DFT results

## Ti6CuGa [P4/mmm, no. 123]
DFT-r2SCAN results
magnetic moment: 0.01 μB/atom

## Ni4Pd4Te [I4/mmm, no. 139], double counting: fixed, bands: r2scan, kelvin: 600
r2SCAN+DMFT at 600 K with a fixed double counting, paramagnetic results
paramagnet's gap by DMFT: 0.0 eV
paramagnet's largest lasting local moment along one axis by DMFT: 0.40 μB
largest instantaneous local moment along one axis by DMFT: 1.02 μB